DFT results

MgBeGe2P4 (I-4) was studied in DFT-PBEsol, where its softest optical mode frequency at q = 0 (negative if unstable) equals 109.0 cm-1. Within DFT-PBEsol, NaRuO3 (P21/m, No. 11) is found to have a softest optical mode frequency at q = 0 (negative if unstable) of 80.39 cm-1. Within DFT (r2SCAN), Sc2ZrN3 (Immm, No. 71) (-1.5% uniaxial strain along [010]) is found to have a softest optical mode frequency at q = 0 (negative if unstable) of 212.7 cm-1. RuO2 (P42/mnm) (+3% biaxial strain in the (110) plane, other dimensions held) was studied in GFN1-xTB (tight binding), where its softest optical mode frequency at q = 0 (negative if unstable) equals 95.66 cm-1. Within DFT (r2SCAN), Li2BaTiO4 (I-42m, No. 121) (-0.75% uniaxial strain along [001]) is found to have a softest optical mode frequency at q = 0 (negative if unstable) of 140.5 cm-1, a mean high-frequency relative permittivity of 3.496, a directionally averaged long-wavelength refractive index of 1.870 and a signed birefringence (n_ε − n_ω) of 0.035. DyRu2P2 (I4/mmm) was studied in DFT-PBEsol, where its softest optical mode frequency at q = 0 (negative if unstable) equals 115.6 cm-1. Within DFT-PBEsol, ordered YIn1.5Ga1.5N4 (P3m1, No. 156) is found to have a softest optical mode frequency at q = 0 (negative if unstable) of 29.14 cm-1. Within DFT-PBEsol, RbCdYBr5Cl (P1, No. 1) (+1% uniaxial strain along [001]) is found to have a softest optical mode frequency at q = 0 (negative if unstable) of 29.95 cm-1, a mean high-frequency relative permittivity of 3.100 and a directionally averaged long-wavelength refractive index of 1.761. Within PET-OMat-S+D3(BJ) (machine-learned potential), GaS (R-3m) (+2.25% shear strain between [11-20] and [0001]) is found to have a softest optical mode frequency at q = 0 (negative if unstable) of 65.04 cm-1. Ni5AsTe2 (I4/mmm, No. 139) was studied in r²SCAN+rVV10, where its softest optical mode frequency at q = 0 (negative if unstable) equals 76.42 cm-1. Within HISS, MnP-type WP is found to have a softest optical mode frequency at q = 0 (negative if unstable) of 132.7 cm-1. GaAl2As3 (P3m1, No. 156) (+1% biaxial strain in the (10-10) plane) was studied in DFT (r2SCAN), where its softest optical mode frequency at q = 0 (negative if unstable) equals 65.79 cm-1, its Tr(κ_L)/3 at 300 K equals 44.11 W m-1 K-1, its lattice contribution to the thermal conductivity normal to the c axis at 300 K equals 48.66 W m-1 K-1, its lattice thermal conductivity in the c direction at 300 K equals 35.01 W m-1 K-1 and its isotropic average of the lattice thermal conductivity tensor at 300 K in the absence of isotopic disorder equals 44.73 W m-1 K-1. Sc2As (P4/nmm) was studied in DFT (r2SCAN), where its softest optical mode frequency at q = 0 (negative if unstable) equals 123.5 cm-1. Within r²SCAN+D3(BJ), H2HgF4 (C2/m, No. 12) (at 3 GPa) is found to have a softest optical mode frequency at q = 0 (negative if unstable) of 102.0 cm-1. HfSnGe2O8 (Cmm2, No. 35) was studied in PET-MAD-S 1.6 (machine-learned potential), where its softest optical mode frequency at q = 0 (negative if unstable) equals 100.1 cm-1, its Tr(κ_L)/3 at 300 K equals 15.68 W m-1 K-1 and its isotropic average of the lattice thermal conductivity tensor at 300 K in the absence of isotopic disorder equals 15.99 W m-1 K-1. Within PET-OMat-S (machine-learned potential), HfPdCuGe2 (I-4m2, No. 119) is found to have a softest optical mode frequency at q = 0 (negative if unstable) of 78.46 cm-1.